Computed values

P21/c monoclinic phase of Hf0.5Zr0.5O2 with Ba dopants at 3.12% of cation sites and charge-neutralizing O vacancies at 1.56% of sites, in-plane lattice fixed to the polar phase's (111) plane at 0% biaxial strain, most stable orientation of this phase, one Zr16Hf15BaO63 special quasirandom structure by HSE06 on r2SCAN+rVV10 geometries (remark: not checked against measurements; the monoclinic phase is strongly distorted) → energy difference from the polar Pca2_1 film, E − E_film(Pca2_1) 35.3 meV per formula unit